DFT results

1. GeSiO₄ [P2₁, monoclinic], (100) facet, 4.3 Å thick film: MS2 electron affinity (EA) 3.77 eV
2. GeSi₂N₄ [Pm, monoclinic], neutral V_N defect (site 2 of 8), 28-atom simulation cell: PBE+D3(BJ) (remark: doubtful: the moment doesn't fit the electron count, so bands are partly filled on this k-mesh) net magnetic moment of the simulation cell (spin only) 0.860 Bohr magnetons, max. atomic spin moment m_s 0.129 Bohr magnetons
3. gaspéite (NiCO₃), N_O defect, x_N = 8.33%: PBE (remark: not the ground state) unit-cell edge length a 4.616 Å, length of lattice vector c 14.80 Å, average distance from the dopant atom to the nearest neighboring atom 1.309 Å, lattice volume change on a per-atom basis -1.549 %
4. Sc2Ge2Te5 [P-3m1], Sb substituting for Te (next to 6 Ge), 1 in 20: PET-OMat-S (machine-learned potential) (remark: doubtful: it includes the strain energy of another functional's geometry) substitution energy E_sub 0.23 eV
5. MgYAg [P31m, trigonal], Zr_Y defect, sublattice concentration 1/9: vdW-DF2 density of states within about 0.4 eV of the Fermi energy 0.894 states/eV per atom
6. TaMo₃S₆Se₂ [Pm, monoclinic]: rev-vdW-DF2 formation energy -1.02 eV/atom
7. IrFe₂Ni [P4/mmm, tetragonal]: SevenNet-l3i5 (machine-learned potential) V/N 12.5 Å3/atom
8. MgCd3Cu8 [P-4m2]: PBEsol density of states within about 0.4 eV of the Fermi energy 0.364 states/eV per atom, enthalpy of mixing ΔH_mix from the Fd3̄m end members MgCu₂ and CdCu₂ -12.49 meV atom⁻¹